Computed values

- unsupported 6-cation-layer ZrO2 (001) slab cleaved from the tetragonal P42/nmc phase, indices referred to a 3.6 × 3.6 × 5.2 Å cell, 1 O adsorbed as peroxide per 26 Å² surface cell on each side: HSE06 on r²SCAN+rVV10 geometries (remark: not checked against measurements; the k-mesh can miss a band edge) average ionization potential of the two surfaces 8.20 eV, EA (average of both surfaces) 3.21 eV, computed band gap (counting any surface states) 5.0 eV